Computed values

BaCaHf2O6 (P4mm) by DFT (LDA) → mean electron effective mass 0.55 m_e
InGaAl4As6 (C222, No. 21) by r²SCAN+D4 (remark: doubtful: the result may have an error that comes from the set-up or the analysis) → mean electron effective mass 0.19 m_e
trigonal Ga$_{2}$BP$_{3}$ (P3m1) by DFT (LDA) → mean electron effective mass 0.38 m_e
orthorhombic Bi$_{2}$Ga$_{2}$Al$_{2}$Se$_{9}$ (Pbam) by DFT-PBE → mean electron effective mass 0.15 m_e
ilmenite-type MnTiO$_{3}$, -4.5% biaxial strain in the (0001) plane, other dimensions held by DFT-PBEsol → mean electron effective mass 1.64 m_e
monoclinic GaAl$_{3}$P$_{3}$As (Cm), +2% biaxial strain in the (001) plane by DFT-PBEsol → mean electron effective mass 0.40 m_e
orthorhombic BaSrTi$_{2}$O$_{6}$ (Pmm2), +1.6% uniaxial strain along [001] by SCAN → mean electron effective mass 0.73 m_e
trigonal Mo$_{4}$SeTe$_{7}$ (P3m1), +0.5% biaxial strain in the (0001) plane by DFT (r2SCAN) (remark: doubtful) → mean electron effective mass 0.79 m_e
Mg2TiSiO6 (R3) by DFT-PBE → mean electron effective mass 2.05 m_e
lonsdaleite Si by SCC-DFTB (tight binding) → mean electron effective mass 0.10 m_e; vs lab value: Si (phase not stated): electron mass 0.19 m_e (lowest value of the anisotropic mass)
tetragonal Li$_{2}$SbNbO$_{6}$ (P4/m) by DFT-PBE → mean electron effective mass 0.35 m_e
cubic Cs$_{3}$Sb, at 1 GPa by DFT-PBE → mean electron effective mass 0.37 m_e
tetragonal Pb$_{2}$SnTiO$_{6}$ (P4/mmm) by DFT-PBEsol (remark: doubtful) → mean electron effective mass 0.71 m_e
Ta3VS10 (Pm) by DFT-PBE → mean electron effective mass 1.63 m_e
MgGeO$_{3}$ ilmenite, +0.75% uniaxial strain along [11-20] by DFT (LDA) → mean electron effective mass 0.35 m_e
orthorhombic Cd$_{3}$ZnTe$_{2}$Se$_{2}$ (Cmm2), -0.5% biaxial strain in the (010) plane by DFT-PBEsol → mean electron effective mass 0.04 m_e
rhombohedral BiFeO3 (R3c), at 20 GPa by LDA+U → mean electron effective mass 0.86 m_e
tetragonal Cu$_{2}$ZnHfSe$_{4}$ (I-4), +2% uniaxial strain along [001] by DFT-PBEsol → mean electron effective mass 0.50 m_e
rhombohedral ScAgF$_{4}$ (R-3m) by optB88-vdW → mean electron effective mass 0.65 m_e
hexagonal HfC (P6$_{3}$mc) by DFT-PBEsol → mean electron effective mass 0.41 m_e
orthorhombic NaOH, +1.8% shear strain between [100] and [010] by DFT-PBE → mean electron effective mass 0.49 m_e
rhombohedral LaBiAl$_{2}$O$_{6}$ (R32), -1.5% biaxial strain in the (0001) plane by DFT-PBE → mean electron effective mass 0.33 m_e
GeSb2Te4, sheet by DFT-PBE (remark: doubtful) → mean electron effective mass 0.10 m_e
monoclinic CsH$_{2}$PO$_{4}$ (P2$_{1}$/m), +0.75% biaxial strain in the (001) plane by DFT-PBE → mean electron effective mass 0.48 m_e